{"formula": "clean Ir(111) surface", "case": "C atom (in C6H18N3Si; bonded to 3 H and N; C-N 1.45 Å) of reacted SiH(NMe2)3 (split into C6H18N3Si (on Ir) and H (on Ir)), coverage 0.98 per nm²", "xc": "r²SCAN ΔSCF on r²SCAN+rVV10 geometries", "remark": "its lab check passed, but had no case like this; other products may be lower; the hole is probably overscreened in this small cell", "C 1s core-electron binding energy (CEBE) from EF on a scale anchored to one measured line [eV]": 285.66}
{"formula": "clean TiN(100) surface", "case": "C atom (bonded to 3 H and Ga, and to Ti of the surface) of intact adsorbed GaMe3, coverage 0.86 per nm²", "xc": "PBEsol ΔSCF on r²SCAN+rVV10 geometries", "remark": "its lab check passed, but had no case like this; the hole is probably overscreened in this small cell", "C 1s core-electron binding energy (CEBE) from EF on a scale anchored to one measured line [eV]": 284.54}
{"formula": "α-cristobalite SiO2(101) surface with 4.9 single silanol groups per nm²", "case": "C atom (in C3H10HfNO2; bonded to 3 H and N) of the adsorbed product of the step O-Hf(NEtMe)2(OH)* + H2O → O-Hf(NEtMe)(OH)2* + HNEtMe (earlier: Hf(NEtMe)4 binds at O-H and loses NEtMe as HNEtMe, then H2O replaces the grafted group's NEtMe with OH, releasing HNEtMe), coverage 0.61 per nm²", "xc": "r²SCAN ΔSCF on r²SCAN+rVV10 geometries", "remark": "its lab check passed, but had no case like this; the product may have lower forms", "BE(C 1s) relative to E_vac of the surface prior to adsorption (single-line experimental calibration) [eV]": 291.25}
{"formula": "amorphous InGaZnO4 surface at a coverage of 6.9 OH per nm²", "case": "C atom (in a molecule with no bond to the surface; bonded to 3 H and C; one of 2 alike) of intact adsorbed Ru(EtCp)2, coverage 0.86 per nm²", "xc": "PBEsol ΔSCF on r²SCAN+rVV10 geometries", "remark": "its lab check passed, but had no case like this; one small patch, and a learned potential made the glass; the surface is metastable, as it has a lower form", "BE(C 1s) relative to E_vac of the surface prior to adsorption (single-line experimental calibration) [eV]": 289.47}
{"formula": "Ru(0001) with one fcc-bound H atom per top-layer Ru atom", "case": "C atom (in C9H24NO3Si, which has no bond to the surface; bonded to 3 H and C; one of 3 alike) of reacted (3-aminopropyl)triethoxysilane (turned into C9H24NO3Si (with H from the slab, with no bond to the surface)), coverage 0.63 per nm²", "xc": "r²SCAN ΔSCF on r²SCAN+rVV10 geometries", "remark": "its lab check passed, but had no case like this; other products may be lower; the hole is probably overscreened in this small cell", "C 1s core-electron binding energy (CEBE) from EF on a scale anchored to one measured line [eV]": 285.31}
{"formula": "clean Ta(110) surface", "case": "C atom (in C2H5O; bonded to 2 H, O and C) of reacted EtOH (split into C2H5O (on Ta) and H (on Ta)), coverage 0.81 per nm²", "xc": "r²SCAN ΔSCF on r²SCAN+rVV10 geometries", "remark": "other products may be lower", "C 1s core-electron binding energy (CEBE) from EF on a scale anchored to one measured line [eV]": 286.35}
{"formula": "β-Si3N4 (0001) facet functionalized with NH2 at 6.0/nm² and NH at 6.0/nm²", "case": "C atom (in C7H13N2Zr; bonded to H, 2 C and Zr; one of 5 alike) of the adsorbed product of the step N-Zr(C5H5)(NMe2)2* + NH3 → N-Zr(C5H5)(NH2)(NMe2)* + HNMe2 (earlier: ZrCp(NMe2)3 binds at N-H and loses NMe2 as HNMe2), coverage 0.67 per nm²", "xc": "HSE06 ΔSCF on r²SCAN+rVV10 geometries", "remark": "its lab check passed, but had no case like this; the product may have lower forms", "BE(C 1s) relative to E_vac of the surface prior to adsorption (single-line experimental calibration) [eV]": 289.01}
{"formula": "Mo(110), with half a layer of O in threefold hollows (2×1)", "case": "C atom (bonded to H, 2 C and Ru; one of 4 alike) of intact adsorbed tricarbonyl(1,3-cyclohexadiene)ruthenium, coverage 0.89 per nm²", "xc": "r²SCAN ΔSCF on r²SCAN+rVV10 geometries", "remark": "its lab check passed, but had no case like this; at best metastable, as a reacted form is lower", "C 1s core-electron binding energy (CEBE) from EF on a scale anchored to one measured line [eV]": 284.50}